Simulation summary

α-cristobalite SiO2(101) with 4.9 single silanols per nm², O atom (in C13H17O4Zr; bonded to 2 O) of the adsorbed product of the step O-Zr(MeCp)2(OMe)* + O3 → O-Zr(MeCp)(OMe)(MeCpO3)* (earlier: Zr(MeCp)2Me(OMe) binds at O-H and loses Me as CH4), coverage 0.61 per nm² / r²SCAN ΔSCF on r²SCAN+rVV10 geometries (remark: its lab check passed, but had no case like this; the product may have lower forms) / initial-state O 1s chemical shift referenced to the substrate signal: 3.27 eV
hydroxylated hexagonal La2O3(0001), with 10.0 OH per nm², surface O atom (bonded to 2 H and La; donating an H bond to O; 0.7 Å above the adsorbate-free surface's top heavy atom) beside reacted SiHCl3 (split into Cl2HSi (on O) and Cl (on La)), coverage 0.83 per nm² / r²SCAN ΔSCF on r²SCAN+rVV10 geometries (remark: its lab check passed, but had no case like this; one of several forms of this termination; the surface is metastable, as it has a lower form; the substrate's O line converged slowly; other products may be lower) / initial-state O 1s chemical shift referenced to the substrate signal: 1.91 eV